Calculations on Sr3TaNbO8 (R3m) with PBEsol yield a calculated band gap of 4.16 eV.
Calculations on Pd5Se (010) (C2/m) (6.5 Å slab) with vdW-DF2 yield a calculated band gap of 0.00 eV.
Calculations on RhSnTe (100) (P2_1/c) (11.8 Å slab) with HISS+SOC yield a calculated band gap of 0.41 eV.
As measured, Y2O3 (Ia-3) has a band gap of 5.6 eV (approximate). Calculations on Y2O3 (C2/m) with HSE06 yield a calculated band gap of 5.75 eV.
Calculations on TiW5AlCu (Pmm2) with BEEF-vdW yield a calculated band gap of 0.00 eV.
With HSE06, we obtain for the (010) surface of Cd3S2Te (Imm2) (19.3 Å film) a calculated band gap of 1.61 eV.
With sX-LDA, we obtain for ZrF4 (001) (P2_1/c) (7.7 Å slab) a calculated band gap of 7.28 eV.
Calculations on an isolated sheet of ZrGeSSe3 (Cmc2_1) (2L) with HSE06+D3 yield a calculated band gap of 1.56 eV.
With TASK, we obtain for SrTeO4 (010) (P2/c) (12.1 Å slab) a calculated band gap of 3.40 eV.
Calculations on Pd4CuAl3 (110) (P4/mmm) (8.6 Å slab) with HSE06 yield a calculated band gap of 0.00 eV.
Calculations on the (010) surface of Co2V2O7 (C2/m) (8.5 Å film) with r2SCAN (remark: doubtful: the cell isn't fully relaxed) yield a calculated band gap of 0.99 eV.
Calculations on Na2LiCoH6 (P-3m1) with HSE06 yield a calculated band gap of 4.24 eV.
With HISS, we obtain for a slab model of the (110) surface of CsSnS3 (~7 Å thick) a calculated band gap of 3.55 eV.
With LDA, we obtain for RbNbCl6 (R-3) a calculated band gap of 1.97 eV.
With PBEsol, we obtain for InGaAl3As5 (Cm) a calculated band gap of 1.04 eV.
Calculations on the (100) surface of WTi3Mo2C6 (C2/m) (13.7 Å film) with PBEsol yield a calculated band gap of 0.00 eV.